DFT results

With r2SCAN+U, we obtain for K₂Ni₂CoO₆ in No. 12 a distance to the next valence band of its spin of 0.30 eV.